DFT results

LiCo5S8 in F-43m, No. 216 / DFT (r2SCAN) / σ_abs/V for a small spherical nanoparticle in water at λ = 400–700 nm 14 μm²/μm³ / σ_abs/V for a small spherical nanoparticle in water at λ = 700–1350 nm 6.5 μm²/μm³
Ba2GeN2 in Cmce, No. 64 / DFT (r2SCAN) / σ_abs/V for a small spherical nanoparticle in water at λ = 400–700 nm 8.1 μm²/μm³ / σ_abs/V for a small spherical nanoparticle in water at λ = 700–1350 nm 5.5 μm²/μm³
NbV3C2P2 in P3m1, No. 156 / DFT (r2SCAN) / σ_abs/V for a small spherical nanoparticle in water at λ = 400–700 nm 13 μm²/μm³ / σ_abs/V for a small spherical nanoparticle in water at λ = 700–1350 nm 4.8 μm²/μm³
La3Ga2Al in P4/mmm, No. 123 / DFT (r2SCAN) / σ_abs/V for a small spherical nanoparticle in water at λ = 400–700 nm 14 μm²/μm³ / σ_abs/V for a small spherical nanoparticle in water at λ = 700–1350 nm 3.1 μm²/μm³
Ti8Ni3Ru in P4/mmm, No. 123 / DFT (r2SCAN) / σ_abs/V for a small spherical nanoparticle in water at λ = 400–700 nm 12 μm²/μm³ / σ_abs/V for a small spherical nanoparticle in water at λ = 700–1350 nm 4.4 μm²/μm³
Ti2AlSb3 in P-4m2 / DFT (r2SCAN) / σ_abs/V for a small spherical nanoparticle in water at λ = 400–700 nm 8.1 μm²/μm³ / σ_abs/V for a small spherical nanoparticle in water at λ = 700–1350 nm 4.3 μm²/μm³
NbFeSn in F-43m, No. 216 / DFT (r2SCAN) / σ_abs/V for a small spherical nanoparticle in water at λ = 400–700 nm 8.8 μm²/μm³ / σ_abs/V for a small spherical nanoparticle in water at λ = 700–1350 nm 3.1 μm²/μm³
ScRuAl in I4mm, No. 107 / DFT (r2SCAN) / σ_abs/V for a small spherical nanoparticle in water at λ = 400–700 nm 11 μm²/μm³ / σ_abs/V for a small spherical nanoparticle in water at λ = 700–1350 nm 3.3 μm²/μm³